Within HISS, vacant O site near the boundary between non-crystalline Al₂O₃ and non-crystalline SiO₂ (in the amorphous Al₂O₃, 1.2 Å away from interface 1) (remark: one site in one model; a metastable level in HSE06; a nearby site is lower; a lower state of another sort isn't counted; includes a wider rearrangement of the stack; a lower structure may be missing; the same calculation in HSE06 missed its lab check) is found to have a transition level above valence band of amorphous Al2O3 (+2/+1) of 4.41 eV.